Formula	System	Theory	Remark	Thermodynamic transition level ε(+1/-1) relative to the valence band maximum of amorphous ZrO$_2$ [eV]
defect complex of an oxygen vacancy and an added hydrogen atom near the a-ZrO$_2$/a-Al$_2$O$_3$ heterointerface	5.4 Å into the amorphous ZrO2 from interface 1	HSE06	one site in one model; the glass itself may hold the carrier; includes a wider rearrangement of the stack; its depth differs with its charge; this method missed its lab check	4.34